At the HSE06 hybrid DFT level, Ag₅SbTe₄ (#12) shows a calculated electronic band gap of 0.0 eV.
At the vdW-DF2 level, Ga₂CdPtBa (#119) (remark: doubtful: it relaxed to a cell whose proportions differ from the given one's by over 8%) shows a calculated electronic band gap of 0.0 eV.
According to HISS, Ir₂Cr (#12) has a calculated electronic band gap of 0.0 eV.
At the PBEsol+DMFT level, Cs2Cu2CrTe4 (C2/m) shows a calculated electronic band gap of 0.0 eV.
At the HSE06 hybrid DFT level, Sn₃NiRu₂ (#65) shows a calculated electronic band gap of 0.0 eV.
At the GGA-PBEsol level, SnSi₂ (#53) (+3% uniaxial strain along [010], other dimensions held) shows a calculated electronic band gap of 0.0 eV.
According to r2SCAN meta-GGA, NiCoFe₈ (#156) has a calculated electronic band gap of 0.0 eV.
According to HSE06 hybrid DFT, Rb2SnSb2 (Ibam) has a calculated electronic band gap of 1.2 eV.
According to GGA-PBEsol, In3PAsSb (Pm) (-1% biaxial strain in the (001) plane) has a calculated electronic band gap of 0.0 eV.
According to r2SCAN+D3(BJ)+SOC, Zn₃Au₅ (#123) (at 5 GPa) has a calculated electronic band gap of 0.0 eV.
At the MN12-SX level, Ga₂SrO₄ (#62) shows a calculated electronic band gap of 4.9 eV. Experiment gives Ga2SrO4 (phase not stated) an optical gap of 4.7 eV (optical absorption).
At the r2SCAN0 level, Al₂In₃BP₆ (#156) (at 4.5 GPa) shows a calculated electronic band gap of 1.4 eV.